crystal & symmetry & theory & result \\
\hline
SrSn2N2 & R-3m & rev-vdW-DF2 & hole mass (harmonic mean over directions) 0.259 m_e; shear modulus (Hill average) 26.65 GPa; Young's modulus (Hill average) 65.92 GPa; elastic constant C11 133.2 GPa; elastic constant C12 44.17 GPa \\
Na2TeSOF4 & Cm & r²SCAN+D4 & hole mass (harmonic mean over directions) 3.147 m_e \\